First-principles data

[r2SCAN] Pt₂ZnAl (I4/mmm, no. 139): plasma frequency = 7.45 eV, root-mean-square Fermi velocity = 12.1 ×10⁵ m/s, ρλ = 11.3 ×10⁻¹⁶ Ω m², smallest principal plasma frequency = 6.10 eV, ħω_p (max) = 9.60 eV, ρλ product along the best axis = 6.79 ×10⁻¹⁶ Ω m²
[r2SCAN] Sr3Ag8Al3 (C2/m): plasma frequency = 3.86 eV, root-mean-square Fermi velocity = 5.45 ×10⁵ m/s, ρλ = 19.9 ×10⁻¹⁶ Ω m², smallest principal plasma frequency = 3.24 eV, ħω_p (max) = 4.48 eV, ρλ product along the best axis = 14.2 ×10⁻¹⁶ Ω m²
[r2SCAN] Y₅MgAg₆ (Immm, no. 71): plasma frequency = 3.70 eV, root-mean-square Fermi velocity = 4.28 ×10⁵ m/s, ρλ = 16.6 ×10⁻¹⁶ Ω m², smallest principal plasma frequency = 3.36 eV, ħω_p (max) = 4.17 eV, ρλ product along the best axis = 13.5 ×10⁻¹⁶ Ω m²
[r2SCAN] HfZr₃Zn₄ (P4/mmm, no. 123): plasma frequency = 1.90 eV, root-mean-square Fermi velocity = 3.91 ×10⁵ m/s, ρλ = 55.7 ×10⁻¹⁶ Ω m², smallest principal plasma frequency = 1.71 eV, ħω_p (max) = 1.99 eV, ρλ product along the best axis = 52.2 ×10⁻¹⁶ Ω m²
[r2SCAN] DyIr2Si2 (P4/nmm): plasma frequency = 4.18 eV, root-mean-square Fermi velocity = 5.15 ×10⁵ m/s, ρλ = 15.5 ×10⁻¹⁶ Ω m², smallest principal plasma frequency = 2.33 eV, ħω_p (max) = 4.85 eV, ρλ product along the best axis = 11.8 ×10⁻¹⁶ Ω m²
[r2SCAN] CrFeP2 (Pmn21): plasma frequency = 2.73 eV, root-mean-square Fermi velocity = 3.32 ×10⁵ m/s, ρλ = 23.9 ×10⁻¹⁶ Ω m², smallest principal plasma frequency = 1.95 eV, ħω_p (max) = 3.47 eV, ρλ product along the best axis = 13.8 ×10⁻¹⁶ Ω m²
[r2SCAN] Ba₂TaNbO₆ (Fm-3m, no. 225): plasma frequency = 4.20 eV, root-mean-square Fermi velocity = 5.66 ×10⁵ m/s, ρλ = 16.3 ×10⁻¹⁶ Ω m²
[r2SCAN] CrAu₅ (C2/m, no. 12): plasma frequency = 5.16 eV, root-mean-square Fermi velocity = 7.95 ×10⁵ m/s, ρλ = 15.4 ×10⁻¹⁶ Ω m², smallest principal plasma frequency = 4.53 eV, ħω_p (max) = 5.78 eV, ρλ product along the best axis = 12.7 ×10⁻¹⁶ Ω m²
[r2SCAN] Dy₄Ni₁₀Ga₂₁ (C2/m, no. 12): plasma frequency = 3.64 eV, root-mean-square Fermi velocity = 5.21 ×10⁵ m/s, ρλ = 20.5 ×10⁻¹⁶ Ω m², smallest principal plasma frequency = 1.76 eV, ħω_p (max) = 5.55 eV, ρλ product along the best axis = 9.27 ×10⁻¹⁶ Ω m²
[r2SCAN] YAg₂Sn₂ (I4/mmm, no. 139): plasma frequency = 4.04 eV, root-mean-square Fermi velocity = 7.92 ×10⁵ m/s, ρλ = 25.2 ×10⁻¹⁶ Ω m², smallest principal plasma frequency = 3.66 eV, ħω_p (max) = 4.22 eV, ρλ product along the best axis = 24.6 ×10⁻¹⁶ Ω m²
[r2SCAN] Mn₆ZnP₄ (P-6m2, no. 187): plasma frequency = 1.44 eV, root-mean-square Fermi velocity = 1.47 ×10⁵ m/s, ρλ = 37.6 ×10⁻¹⁶ Ω m², smallest principal plasma frequency = 1.19 eV, ħω_p (max) = 1.85 eV, ρλ product along the best axis = 24.0 ×10⁻¹⁶ Ω m²
[r2SCAN] Ti₄TaC₅ (I4/m, no. 87): plasma frequency = 4.86 eV, root-mean-square Fermi velocity = 6.88 ×10⁵ m/s, ρλ = 14.5 ×10⁻¹⁶ Ω m², smallest principal plasma frequency = 4.85 eV, ħω_p (max) = 4.87 eV, ρλ product along the best axis = 14.3 ×10⁻¹⁶ Ω m²